{"compound": "VCrMnSi", "space_group": "F-43m, #216", "method": "r2SCAN", "fractional change in magnetic moment per fractional change in volume": 1.80, "inverse volume compressibility [GPa]": 213}
{"compound": "ScFePd6", "space_group": "P4/mmm, #123", "method": "r2SCAN", "average interband contribution to Im(ε) in the 800–2500 nm range": 38}
{"compound": "NASICON sodium zirconium phosphate", "method": "r2SCAN", "m_e* (DOS) [m_e]": 9.8, "CB effective density of states at 300 K [cm⁻³]": 7.7e+20, "ΔE to next CB [eV]": 0.00, "effective mass of holes [m_e]": 2.2, "density-of-states mass m_d* for holes [m_e]": 2.5, "effective density of states in the valence band at 300 K [cm⁻³]": 1e+20}
{"compound": "CaIr2Ga2", "space_group": "P4/nmm, #129", "method": "r2SCAN", "calculated band-gap energy [eV]": 0.0}